First-principles data

We ran HSE06 on tetragonal ScZrRuCo (110) (space group No. 99) (9.0 Å film) (remark: doubtful: it includes the strain energy of another functional's geometry) and found that its surface energy is 2.2 J/m^2. When hexagonal Y$_{2}$ZrIr$_{3}$ (10-10) (space group No. 194) (4.9 Å film) is calculated with PBEsol, the surface energy is 2.0 J/m^2. When monoclinic TiNbAl$_{6}$ (010) (space group No. 12) (9.5 Å film) is calculated with WC (remark: doubtful: it includes the strain energy of another functional's geometry), the surface energy is 2.1 J/m^2. When monoclinic Sr$_{2}$ZnPBi (010) (space group No. 11) (6.7 Å film) is calculated with PBEsol, the surface energy is 0.8 J/m^2. When the (110) surface of MgHfNiZn (space group F-43m) (6.7 Å film) is calculated with PET-OMat-S (machine-learned potential), the surface energy is 1.4 J/m^2. When rhombohedral ordered Ga$_{0.5}$Al$_{0.5}$P (11-20) (space group No. 166) (9.6 Å film) is calculated with SG4, the surface energy is 0.9 J/m^2. We ran N12 on orthorhombic Rb$_{2}$CuTaS$_{4}$ (100) (space group No. 70) (6.9 Å film) (remark: doubtful: it includes the strain energy of another functional's geometry) and found that its surface energy is 0.9 J/m^2. We ran PBEsol on monoclinic Ti$_{4}$Mo (010) (space group No. 11) (8.7 Å film) and found that its surface energy is 2.1 J/m^2. We ran mBEEF on orthorhombic Ru$_{2}$Ni (001) (space group No. 63) (10.5 Å film) (remark: doubtful: it includes the strain energy of another functional's geometry) and found that its surface energy is 2.4 J/m^2. When ilmenite-type magnesium metagermanate (10-11) (space group No. 148) (12.3 Å film) is calculated with vdW-DF-cx (remark: doubtful: it includes the strain energy of another functional's geometry), the surface energy is 1.9 J/m^2. When tetragonal Rb$_{2}$KTcO$_{4}$ (100) (space group No. 82) (9.5 Å film) is calculated with SevenNet-l3i5 (machine-learned potential), the surface energy is 0.2 J/m^2. When hexagonal Mg$_{3}$La (0001) (space group No. 194) (10.5 Å film) is calculated with vdW-DF-C09 (remark: doubtful: it includes the strain energy of another functional's geometry), the surface energy is 1.0 J/m^2. When monoclinic Cu$_{2}$ZrTe$_{3}$ (001) (space group No. 12) (7.1 Å film) is calculated with LDA (remark: doubtful: it includes the strain energy of another functional's geometry), the surface energy is 0.4 J/m^2. When orthorhombic CaAg$_{2}$SiSe$_{4}$ (100) (space group No. 23) (10.6 Å film) is calculated with PBEsol (remark: doubtful: the cells may differ in a second way, such as a distortion that only some of them made, so their differences needn't come from the stated change), the surface energy is 0.2 J/m^2. When tetragonal SrTiN$_{2}$ (100) (space group No. 129) (13.5 Å film) is calculated with HSE06, the surface energy is 1.3 J/m^2. When the (11-20) surface of YScAsTe (space group R3m) (4.0 Å film) is calculated with r2SCAN+D3(BJ)-ATM, the surface energy is 1.1 J/m^2. We ran SOGGA on orthorhombic LaRhSi$_{2}$ (001) (space group No. 63) (6.3 Å film) (remark: doubtful: it includes the strain energy of another functional's geometry) and found that its surface energy is 1.5 J/m^2. We ran PBEsol on monoclinic SrAu$_{2}$Sn$_{2}$ (010) (space group No. 11) (6.9 Å film) and found that its surface energy is 0.8 J/m^2. We ran BEEF-vdW on orthorhombic FeCoNi$_{3}$ (001) (space group No. 63) (6.9 Å film) (remark: doubtful: it includes the strain energy of another functional's geometry) and found that its surface energy is 2.3 J/m^2. We ran PBEsol on monoclinic Y$_{3}$FeAg (010) (space group No. 11) (3.8 Å film) and found that its surface energy is 1.1 J/m^2. When tetragonal NbRu$_{3}$Ge$_{2}$ (110) (space group No. 123) (10.6 Å film) is calculated with HSE06 (remark: doubtful: it includes the strain energy of another functional's geometry), the surface energy is 1.7 J/m^2. We ran PBEsol on triclinic LaNiCu$_{2}$ (001) (space group No. 2) (18.0 Å film) and found that its surface energy is 1.3 J/m^2. When monoclinic Ti$_{3}$In$_{2}$Se$_{6}$ (010) (space group No. 12) (16.0 Å film) is calculated with r2SCAN, the surface energy is 0.5 J/m^2. When orthorhombic Ag$_{2}$PO$_{4}$ (001) (space group No. 70) (5.9 Å film) is calculated with HSEsol (remark: doubtful: it includes the strain energy of another functional's geometry), the surface energy is 0.6 J/m^2.